Task: estimate the DFT-HSE06 result for La2NTe (P4/nmm).
Answer: D(E) averaged from about 0.2 eV below to about 0.2 eV above EF 0.370 states/eV per atom

Q: What does DFT (LDA) give for a monoclinic Fe2Ir(110) slab (C2/m) (10.5 Å thick film)?
A: The D(E) averaged from about 0.2 eV below to about 0.2 eV above EF is 1.287 states/eV per atom, the electron spin polarization in an energy window around EF is -14.77 % and the largest on-site spin moment is 3.087 Bohr magnetons.

Q: What does DFT-HSE06 give for a (101) film of Sc2Sb (about 7 Å thick, with Y for the outermost Sc)?
A: The D(E) averaged from about 0.2 eV below to about 0.2 eV above EF is 1.011 states/eV per atom.

Task: estimate the DFT-HSE06 result for a tetragonal Ti4MnRh3(110) slab (P4/mmm) (10.5 Å thick film).
Answer: D(E) averaged from about 0.2 eV below to about 0.2 eV above EF 0.481 states/eV per atom

Task: estimate the DFT-r2SCAN result for tetragonal Hf2Al (I4/mcm).
Answer: D(E) averaged from about 0.2 eV below to about 0.2 eV above EF 0.921 states/eV per atom

Q: What does HSEsol give for the (100) surface of YRh2B2C (I4/mmm) (5.6 Å film)?
A: The D(E) averaged from about 0.2 eV below to about 0.2 eV above EF is 0.233 states/eV per atom.

Task: estimate the DFT-r2SCAN result for an orthorhombic Fe2Co(001) slab (Fmmm) (5.9 Å thick film).
Answer: D(E) averaged from about 0.2 eV below to about 0.2 eV above EF 0.646 states/eV per atom, electron spin polarization in an energy window around EF -60.35 % and largest on-site spin moment 2.855 Bohr magnetons

Task: estimate the DFT-r2SCAN result for a trigonal Ti2Ru3Ga(10-10) slab (P-3m1) (11.1 Å thick film).
Answer: D(E) averaged from about 0.2 eV below to about 0.2 eV above EF 0.429 states/eV per atom

Task: estimate the r2SCAN-L result for monoclinic Hf2Nb3C2N3 (C2/m).
Answer: D(E) averaged from about 0.2 eV below to about 0.2 eV above EF 0.357 states/eV per atom

Task: estimate the DFT-PBEsol result for a (100) thin film of Zr4PtCu (about 10 Å thick, with titanium in place of the outermost zirconium).
Answer: D(E) averaged from about 0.2 eV below to about 0.2 eV above EF 1.315 states/eV per atom

Task: estimate the rVV10 result for a two-dimensional crystal of monoclinic NbTi2Mo2S10 (Cm) (2-layer).
Answer: D(E) averaged from about 0.2 eV below to about 0.2 eV above EF 0.580 states/eV per atom

Q: What does DFT (LDA) give for a tetragonal NbSn2(100) slab (I4/mmm) (9.1 Å thick film)?
A: The D(E) averaged from about 0.2 eV below to about 0.2 eV above EF is 0.855 states/eV per atom.

Task: estimate the DFT-PBEsol result for a tetragonal Y3ScAl4(110) slab (P4/mmm) (4.9 Å thick film).
Answer: D(E) averaged from about 0.2 eV below to about 0.2 eV above EF 0.725 states/eV per atom

Task: estimate the HSEsol result for orthorhombic La2InGe (Amm2).
Answer: D(E) averaged from about 0.2 eV below to about 0.2 eV above EF 0.797 states/eV per atom and mean carrier speed at the Fermi energy 2.846 10⁵ m/s

Task: estimate the DFT-PBEsol result for a (100) thin film of TiPt8 (about 8 Å thick, with nickel in place of the outermost platinum).
Answer: D(E) averaged from about 0.2 eV below to about 0.2 eV above EF 1.381 states/eV per atom, electron spin polarization in an energy window around EF -41.01 % and largest on-site spin moment 0.648 Bohr magnetons

Task: estimate the r2SCAN+SOC result for MnFeS2 (P-4m2).
Answer: D(E) averaged from about 0.2 eV below to about 0.2 eV above EF 0.895 states/eV per atom, largest on-site spin moment 3.608 Bohr magnetons and maximum absolute m_orb over all atomic sites 0.058 Bohr magnetons

Q: What does PBEsol+D3(BJ) give for monoclinic AgGeSiP3 (Cm)?
A: The D(E) averaged from about 0.2 eV below to about 0.2 eV above EF is 0.095 states/eV per atom.

Q: What does DFT-PBEsol give for a tetragonal SrLa2Ag(110) slab (P4mm) (5.3 Å thick film)?
A: The D(E) averaged from about 0.2 eV below to about 0.2 eV above EF is 1.225 states/eV per atom.

Task: estimate the DFT-HSE06 result for a tetragonal FePd8(110) slab (I4/mmm) (11.6 Å thick film).
Answer: D(E) averaged from about 0.2 eV below to about 0.2 eV above EF 0.447 states/eV per atom, electron spin polarization in an energy window around EF -52.30 % and largest on-site spin moment 3.880 Bohr magnetons

Q: What does vdW-DF3-opt1 give for a hexagonal Au3Cu3Ga(0001) slab (P63/m) (11.2 Å thick film)?
A: The D(E) averaged from about 0.2 eV below to about 0.2 eV above EF is 0.344 states/eV per atom.

Task: estimate the DFT-PBEsol result for a tetragonal Fe2Pt5Ni3(110) slab (P4/mmm) (7.6 Å thick film).
Answer: D(E) averaged from about 0.2 eV below to about 0.2 eV above EF 1.351 states/eV per atom, electron spin polarization in an energy window around EF -42.56 % and largest on-site spin moment 3.168 Bohr magnetons

Task: estimate the TM result for a two-dimensional crystal of monoclinic PtSe4 (P21/c) (2-layer).
Answer: D(E) averaged from about 0.2 eV below to about 0.2 eV above EF 0.331 states/eV per atom

Q: What does DFT-r2SCAN give for a rhombohedral Fe5Pt(11-20) slab (R-3m) (7.7 Å thick film) (remark: not the ground state)?
A: The D(E) averaged from about 0.2 eV below to about 0.2 eV above EF is 0.593 states/eV per atom, the electron spin polarization in an energy window around EF is -49.18 % and the largest on-site spin moment is 3.144 Bohr magnetons.

Q: What does HSEsol give for a tetragonal Nb2RhCo2(100) slab (P4/mbm) (13.5 Å thick film)?
A: The D(E) averaged from about 0.2 eV below to about 0.2 eV above EF is 0.564 states/eV per atom.

Q: What does DFT-HSE06 give for the (010) surface of Hf6C5O (C2/m) (9.8 Å film) (remark: doubtful)?
A: The D(E) averaged from about 0.2 eV below to about 0.2 eV above EF is 0.274 states/eV per atom.

Q: What does DFT-HSE06 give for a monoclinic Ba2Sr6Ca(100) slab (C2/m) (12.6 Å thick film) (remark: doubtful)?
A: The D(E) averaged from about 0.2 eV below to about 0.2 eV above EF is 1.259 states/eV per atom.

Task: estimate the DFT-r2SCAN result for an orthorhombic TiMo11(010) slab (Cmmm) (13.2 Å thick film).
Answer: D(E) averaged from about 0.2 eV below to about 0.2 eV above EF 0.642 states/eV per atom

Task: estimate the DFT-HSE06 result for the (001) surface of Mo (Pm-3n) (8.1 Å film) (remark: doubtful).
Answer: D(E) averaged from about 0.2 eV below to about 0.2 eV above EF 0.632 states/eV per atom

Q: What does DFT (LDA) give for a tetragonal Rh3In(100) slab (I4/mmm) (7.9 Å thick film)?
A: The D(E) averaged from about 0.2 eV below to about 0.2 eV above EF is 1.262 states/eV per atom.

Task: estimate the v2-sregTM result for tetragonal MnAlSi (P4/nmm).
Answer: D(E) averaged from about 0.2 eV below to about 0.2 eV above EF 0.334 states/eV per atom, electron spin polarization in an energy window around EF -49.06 % and largest on-site spin moment 1.715 Bohr magnetons

Q: What does DFT-r2SCAN give for a trigonal LaCu2P2(10-11) slab (P-3m1) (12.1 Å thick film)?
A: The D(E) averaged from about 0.2 eV below to about 0.2 eV above EF is 0.672 states/eV per atom.

Q: What does DFT (LDA) give for rhombohedral Ti2AlC (R3m)?
A: The D(E) averaged from about 0.2 eV below to about 0.2 eV above EF is 0.362 states/eV per atom and the mean carrier speed at the Fermi energy is 4.040 10⁵ m/s.